compound & symmetry & method & remark & energy of mixing from Ni2CuTe6 and Ni2CuS6 in the C2/m structure [meV/atom] \\
\hline
Ni2CuTe2S4 & Cm & HISS+SOC & doubtful: it includes the strain energy of another functional's geometry & 150.0 \\
monoclinic Ni$_2$CuTeS$_5$ & Cm & rVV10 & doubtful: the cell and its end members may not have kept one structure & 42.19 \\